Formula, System, Method, Remark, Result
amorphous Ga-Zn oxide (Ga:Zn = 1:2), "O atom (bonded to 3 Ga; 2.84 Å from the defect) at interstitial H (charge +1; as a hydroxyl; nearest metals Zn at 2.3 Å, Ga at 2.4 Å, Ga at 2.8 Å, Zn at 3.0 Å and Zn at 3.1 Å)", LAK on r2SCAN geometries, such values missed their lab check; a learned potential made the glass; includes a lasting rearrangement of the glass, ¹⁷O quadrupolar coupling constant C_Q 4.38 MHz
low-density a-InGaZnO4 model with ρ = 4.75 g·cm⁻³, "O atom (bonded to 1 In, 1 Ga and 1 Zn; 2.81 Å from the defect) at an O vacancy holding one H (charge -1; as H on metal; the missing O was bonded to 2 In and 1 Ga; nearest metals Ga at 1.7 Å, In at 2.6 Å, Ga at 3.2 Å, Zn at 3.3 Å and In at 3.5 Å)", LAK on r2SCAN geometries, "such values missed their lab check; a learned potential made the glass; it may ionize in a larger cell; metals trap two of the electrons, and in HSE06 such forms are almost never as stable as charge +1", ¹⁷O quadrupolar coupling constant C_Q 4.97 MHz
amorphous gallium zinc oxide with an atomic Ga:Zn ratio of 5:1, "O atom (bonded to 3 Ga; 3.68 Å from the defect) at interstitial H (charge -1; as a hydroxyl; nearest metals Ga at 2.4 Å, Ga at 2.6 Å, Ga at 2.6 Å, Ga at 2.8 Å and Zn at 2.8 Å)", HSE06 on r2SCAN geometries, "such values missed their lab check; a learned potential made the glass; it may ionize in a larger cell; metals trap two of the electrons, and in HSE06 such forms are almost never as stable as charge +1; includes a lasting rearrangement of the glass", ¹⁷O quadrupolar coupling constant C_Q 6.25 MHz
a-In–Ga–Zn–O with cation ratio In:Ga:Zn = 2:2:1, "O atom (bonded to 1 In, 1 Ga and 1 Zn; 3.74 Å from the defect) at interstitial H (charge -1; as a hydroxyl; nearest metals In at 2.6 Å, In at 2.6 Å, In at 2.8 Å, Zn at 3.1 Å and In at 3.2 Å)", HSE06 on r2SCAN geometries, "such values missed their lab check; a learned potential made the glass; metals trap two of the electrons, and in HSE06 such forms are almost never as stable as charge +1; includes a lasting rearrangement of the glass", ¹⁷O quadrupolar coupling constant C_Q 5.44 MHz
amorphous indium zinc oxide with an atomic In:Zn ratio of 2:1, "O atom (bonded to 3 In and 1 Zn; 2.61 Å from the defect) at an O vacancy (charge 0; the missing O was bonded to 3 In and 1 Zn; nearest metals In at 1.7 Å, Zn at 1.8 Å, In at 2.2 Å, In at 3.0 Å and In at 3.3 Å)", r2SCAN, such values missed their lab check; a learned potential made the glass; it may ionize in a larger cell, ¹⁷O quadrupolar coupling constant C_Q 1.86 MHz; EFG asymmetry parameter η 0.65
a-In–Ga–Zn–O with cation ratio In:Ga:Zn = 4:1:1, "O atom (bonded to 3 In; 2.66 Å from the defect) at an O vacancy holding two H (charge 0; as two H on metals; the missing O was bonded to 4 In; nearest metals In at 2.2 Å, In at 2.2 Å, In at 2.2 Å, In at 2.3 Å and In at 3.7 Å)", HSE06 on r2SCAN geometries, such values missed their lab check; a learned potential made the glass; includes a lasting rearrangement of the glass, ¹⁷O quadrupolar coupling constant C_Q 4.96 MHz
glassy Ga2O3, "O atom (bonded to 3 Ga at 1.91 to 1.93 Å), undefected host, quenched structure no. 4", r2SCAN, such values missed their lab check; a learned potential made the glass, ¹⁷O quadrupolar coupling constant C_Q 3.61 MHz; EFG asymmetry parameter η 0.89
a-In–Ga–Zn–O with cation ratio In:Ga:Zn = 5:1:3, "O atom (bonded to 1 In, 1 Ga and 2 Zn; 3.85 Å from the defect) at interstitial H (charge -1; as a hydroxyl; nearest metals Zn at 2.4 Å, In at 2.5 Å, In at 2.6 Å, In at 2.9 Å and In at 3.1 Å)", HSE06 on r2SCAN geometries, "such values missed their lab check; a learned potential made the glass; it may ionize in a larger cell; metals trap two of the electrons, and in HSE06 such forms are almost never as stable as charge +1; includes a lasting rearrangement of the glass", ¹⁷O quadrupolar coupling constant C_Q -2.51 MHz
a-In–Ga–Zn–O with cation ratio In:Ga:Zn = 1:3:2, "O atom (bonded to 2 Ga and 1 Zn; 3.08 Å from the defect) at interstitial H (charge +1; as a hydroxyl; nearest metals Zn at 2.4 Å, In at 2.4 Å, Zn at 2.5 Å, Zn at 2.7 Å and Zn at 2.7 Å)", HSE06 on r2SCAN geometries, such values missed their lab check; a learned potential made the glass, ¹⁷O quadrupolar coupling constant C_Q 4.88 MHz
a-In–Ga–Zn–O with cation ratio In:Ga:Zn = 4:2:3, "O atom (bonded to 2 In, 1 Ga and 1 Zn at 1.84 to 2.61 Å), undefected host, quenched structure no. 2", r2SCAN with semicore states, such values missed their lab check; a learned potential made the glass, ¹⁷O quadrupolar coupling constant C_Q 3.77 MHz
amorphous indium gallium oxide with an atomic In:Ga ratio of 1:5, "O atom (bonded to 1 In and 2 Ga; 2.53 Å from the defect) at an O vacancy (charge 0; the missing O was bonded to 3 Ga; nearest metals Ga at 1.4 Å, Ga at 1.5 Å, Ga at 2.3 Å, Ga at 2.7 Å and Ga at 3.4 Å)", LAK on r2SCAN geometries, such values missed their lab check; a learned potential made the glass; includes a lasting rearrangement of the glass, ¹⁷O quadrupolar coupling constant C_Q 4.00 MHz
a-In–Ga–Zn–O with cation ratio In:Ga:Zn = 3:1:1, "O atom (bonded to 4 In; 3.45 Å from the defect) at an O vacancy (charge 0; the missing O was bonded to 3 In and 1 Ga; nearest metals In at 2.1 Å, In at 2.1 Å, Ga at 2.2 Å, In at 2.4 Å and In at 2.6 Å)", r2SCAN, such values missed their lab check; a learned potential made the glass; it may ionize in a larger cell, ¹⁷O quadrupolar coupling constant C_Q -2.73 MHz; EFG asymmetry parameter η 0.23